Q: What does the RPA on formation and cohesion (on r2SCAN's orbitals) give for Hf$_3$Os$_2$Zr$_3$ [P4/mmm, no. 123]?
A: The RPA cohesive energy is 7.09 eV per atom.

Task: estimate the the RPA on formation and cohesion (on r2SCAN's orbitals) result for TiTa2GeC2 [P63/mmc].
Answer: RPA cohesive energy 7.17 eV per atom